r2SCAN gives an O atom (bonded to 2 In and 2 Zn; 3.67 Å from the defect) at an O vacancy holding one H (charge -1; as H on metal; the missing O was bonded to 3 In; nearest metals In at 1.6 Å, In at 2.1 Å, In at 2.2 Å, Ga at 2.9 Å and Ga at 3.5 Å) in a-InGaZnO$_{4}$ (cooling rate 3 K/ps) (remark: not checked against measurements; a learned potential made the glass; metals trap two of the electrons, and in HSE06 such forms are almost never as stable as charge +1; without the cell's charged background, about 0.2 eV higher per unit of positive charge; with the core hole its sign may differ) an initial-state chemical shift of the O 1s binding energy from its mean in the defect-free film of 0.42 eV and an O 1s BE shift (initial state only, same atom, defective minus pristine) of 0.09 eV.